Calculated properties

| Formula | Symmetry | Theory | Result |
|---|---|---|---|
| LiSr2CuN2 | P4_2/mnm | r²SCAN | electron density-of-states effective mass 0.68 m0; effective density of states in the conduction band at 300 K 1.4e+19 per cm³; energy offset of the second conduction band from the first 0.38 eV; effective mass (holes) 1.8 m0; valence band DOS mass 1.8 m0; hole effective density of states (Nv) at 300 K 6e+19 per cm³ |
| La8IrAg2 | C2/m | r²SCAN | N(E_F) 0.96 per eV per atom |
| La2NCl2F | Ibam | r²SCAN | V/N 20 Å³ per atom |
| Li2PbSnBr6 | R3 | r2SCAN+rVV10 shifted to the HSE06 gap | direct optical absorption onset E_onset at 1 μm⁻¹ 3.96 eV; computed absorption onset relative to the band gap 0.10 eV; direct optical absorption onset E_onset at 10 μm⁻¹ 3.98 eV; absorption coefficient at 589 nm from direct transitions 0.00 per μm; ideal solar cell efficiency η (thickness L = 0.5 μm, direct absorption) 0.0 % |
| CaCu6Sb2 | P4/mmm | r²SCAN | L* (CIELAB colour) 77; a* (CIELAB colour) 3; colour coordinate b* 10; CIE 1976 a,b chroma 11 |
| Ba3Ga(BO3)3 | R-3 | r²SCAN | Pugh's ratio B/G 2.06; longitudinal elastic wave velocity (v_l) 5.50 km/s; transverse sound velocity 2.99 km/s; average sound speed v_avg 3.33 km/s; characteristic Debye temperature Θ 421 K; lower limit of lattice thermal conductivity 1.1 W/(m·K) |
| La6SnP2Te3 | C2/m | r2SCAN+rVV10 | average Bader charge of La 1.58 e; average Bader charge of Sn -1.75 e; average Bader charge of P -1.86 e; average Bader charge of Te -1.34 e |
| La4GeS3 | I4/mmm | r2SCAN+rVV10 | volume-normalised absorption cross-section of a small spherical particle in water over 400–700 nm 21 μm²/μm³; volume-normalised absorption cross-section of a small spherical particle in water over 700–1350 nm 16 μm²/μm³ |
| Sc4SiAsSe2 | P2/m | r²SCAN | ε_1 at 633 nm 6.4; dielectric loss factor ε″ at 633 nm wavelength 13 |
| SiPBr | Pmn2_1 | r2SCAN+rVV10 | m_e* 0.36 m0 |
| RbK2OBr | P4/mmm | r2SCAN+rVV10 | average Bader charge of Rb 0.78 e; average Bader charge of K 0.80 e; average Bader charge of O -1.52 e; average Bader charge of Br -0.85 e |
| orthorhombic Cs2CdI4 | Pnma | r2SCAN+rVV10 | principal EFG component V_zz at the Cd site -1.80 ×10²¹ V/m²; EFG asymmetry (Cd) 0.79 |